Calculated properties

When the In1 La3 Mg2 (101) surface (P4/mmm, no. 123) (t_film = 14.8 Å) is calculated with MS-B86bl, the work function is 2.74 eV.
We ran PBEsol on the (010) surface of In5P2Sb3 (Immm) (11.5 Å film) and found that its work function is 4.31 eV.